Calculated properties

At the r2SCAN ΔSCF on r2SCAN+rVV10 geometries level, a C atom (in a molecule with no bond to the surface; bonded to 3 H and O; one of 3 alike) of intact adsorbed B(OMe)3 on α-cristobalite SiO₂(101) with 4.9 Q³ silanols/nm² (θ = 0.61 nm⁻²) (remark: its lab check passed, but had no case like this) shows a binding energy E_b of the carbon 1s level with respect to the vacuum level of the surface without adsorbates (calibrated to one measured line) of 292.41 eV.